DFT results

## bare NiSi(010), in the setting Pnma, whose b is the shortest axis, C atom (in C2H6Pt; bonded to 3 H and Pt, and to Ni of the surface) of reacted Pt(MeCp)Me3 (split into C2H6Pt (on Ni and Si), C6H7 (on Ni and Si) and CH3 (on Si)), coverage 0.89 per nm²
RPBE ΔSCF on r²SCAN+rVV10 geometries results
remark: its lab check passed, but had no case like this; the thin slab distorts; the surface is metastable, as it has a lower form; other products may be lower
core-level C 1s binding energy (from the Fermi level, calibrated to one measured line): 283.46 eV

## α-cristobalite SiO2(101) slab terminated by 2.4 Me3SiO and 2.4 OH groups per nm² of surface, C atom (in a molecule with no bond to the surface; bonded to 3 H and C) of intact adsorbed BuPO3H2, adsorbate coverage of 0.61 per nm²
PBEsol ΔSCF on r²SCAN+rVV10 geometries results
remark: its lab check passed, but had no case like this; one of several forms of this termination
core-level C 1s binding energy (from the vacuum level of the adsorbate-free surface, calibrated to one measured line): 290.05 eV

## unpassivated Si(111) surface in the 2×2 adatom–rest-atom structure, C atom (in C3H9Si; bonded to 3 H and Si; one of 3 alike) of reacted SiMe3Cl (split into C3H9Si (on Si) and Cl (on Si)), adsorbate coverage of 0.65 per nm²
r²SCAN ΔSCF on r²SCAN+rVV10 geometries results
remark: its lab check passed, but had no case like this; the real surface's full reconstruction is left out; other products may be lower
core-level C 1s binding energy (from the vacuum level of the adsorbate-free surface, calibrated to one measured line): 288.65 eV

## bare, unpassivated (-111) surface of the monoclinic polymorph of HfO2, C atom (in C2H6N; bonded to 3 H and N; one of 2 alike) of the adsorbed product of the step ZrCp(NMe2)3 → Zr(C5H5)(NMe2)2* + NMe2*, adsorbate coverage of 0.76 per nm²
r²SCAN ΔSCF on r²SCAN+rVV10 geometries results
remark: its lab check passed, but had no case like this; the product may have lower forms
core-level C 1s binding energy (from the vacuum level of the adsorbate-free surface, calibrated to one measured line): 290.30 eV